MgZnSn₂O₆ (R3), under 6 GPa
functional: GGA-PBE
calculated band gap E_g: 2.25 eV

CsAgO (I4/mmm), initial structure: I-4m2
functional: PW91
structural energy difference relative to the I4/mmm form: 0.00 meV per atom

HgZnSeTe (R3m)
functional: MACE-MPA-0 (machine-learned potential)
mean atomic volume: 30.2 Å³ per atom

NaLiTa₂O₆ (R3)
functional: GGA-PBEsol
remark: doubtful
CBM effective mass: 0.84 m0

Ge2SbScTe5 (P3m1)
functional: DFT-LDA
calculated minimum vertical band gap: 0.439 eV

LiMnPO₄ (I-4)
functional: LAK
net spin moment: 0.71 μB per atom

Zr₃Nb₂C₅ (I4/mmm)
functional: PET-MAD-S 1.6 (machine-learned potential)
enthalpy of formation: -0.90 eV/atom

ZrN (P63/mmc)
functional: AM05
enthalpy of formation: -1.81 eV/atom
measured: ZrN (B1, Fm-3m): formation enthalpy -365.5 kJ/mol

HfTaSe₄ (P2/m), under biaxial strain of -2.4% in the (100) plane
functional: LAK
density of states N(E) averaged over approximately E_F ± 0.2 eV: 0.295 states/eV per atom

Sc₃In₂N₅ (I4/mmm), (001) biaxial strain, ε_∥ = +1.5%, ε_⊥ = 0
functional: r2SCAN+D3(BJ)
ΔE vs. the undeformed cell: 7.700 meV per atom
average in-plane stress (tensile positive): 6.690 GPa

Hf₂ZrCr₂N₅ (R3m)
functional: GGA-PBEsol
calculated band gap E_g: 0.00 eV

TaMoN₂ (P-3m1)
functional: PW91
density of states N(E) averaged over approximately E_F ± 0.2 eV: 0.398 states/eV per atom
average Fermi velocity: 6.076 10⁵ m/s

WC-type TaAs, under biaxial strain of +1.5% in the (0001) plane
functional: rSCAN
density of states N(E) averaged over approximately E_F ± 0.2 eV: 0.151 states/eV per atom
average Fermi velocity: 3.994 10⁵ m/s
ΔE vs. the undeformed cell: 6.220 meV per atom
average in-plane stress (tensile positive): 3.799 GPa

Ti4CN3 (Pm-3m)
functional: GGA-PBEsol
lattice parameter along the a axis: 4.224 Å
density ρ: 5.407 g/cm3
mean nearest-neighbour (NN) spacing: 2.112 Å
shortest C–neighbor distance in the first coordination shell: 2.112 Å
first-shell C bond distance (max.): 2.112 Å

CsKSnCl₆ (I-4m2)
functional: GGA-PBEsol
calculated band gap E_g: 2.49 eV

Mg₄SiGe₃ (Amm2)
functional: GGA-PBEsol
calculated band gap E_g: 0.00 eV